{"formula": "Co25Ni4", "sg": "I-43m", "case": "dilute Pd solute", "xc": "r²SCAN", "solution energy of Pd relative to its pure element [eV]": -0.35, "dissolution energy of palladium at saturation [eV]": -0.31, "change in supercell volume due to one Pd atom [Å3]": 3.7}
{"formula": "Pd2ScSn2(1 0 2) surface", "sg": "Pmmn", "xc": "r²SCAN", "WF [eV]": 3.8}
{"formula": "Al3Pd2Sm", "sg": "P6/mmm", "xc": "r²SCAN", "bulk modulus [GPa]": 121}
{"formula": "Ga3Ni2", "sg": "P-3m1", "xc": "r²SCAN+rVV10", "magnetic moment per atom [Bohr magnetons per atom]": 0.0}